Crystal	Symmetry	Case	Method	Remark	Result
CuO	P42/mmc	-	PW91	-	N(E) within ~0.4 eV of E_F 0.568 states/eV per atom
HfSe2	P-3m1, No. 164	As on the Se site, under -0.75% of biaxial strain in the (0001) plane, 1 in 18	LDA	doubtful: it includes the strain energy of another functional's geometry	ΔE_sub 1.9 eV